DFT results

| Crystal | System | Method | Remark | Activation barrier (from the adsorbed state) [eV] | Transition-state energy (relative to the separated reactants) [eV] | Reverse barrier (from the adsorbed products) [eV] |
|---|---|---|---|---|---|---|
| amorphous SiO2 with 4.1 OH per nm² | etch step (*O)3Si(OH) + HCl(g) → (*O)3SiCl + H2O(g) (HCl replacing OH), at a site where one Si atom starts bonded to O at 1.60, O at 1.63, O at 1.64, O at 1.64 Å, 1.45 nm² cell | rev-vdW-DF2//r2SCAN+rVV10 | r2SCAN+rVV10 missed its lab check on barriers; one patch of a glass that a learned potential made; one site of one small amorphous model; the surface is metastable, as it has a lower form | 1.07 | 0.74 | 0.60 |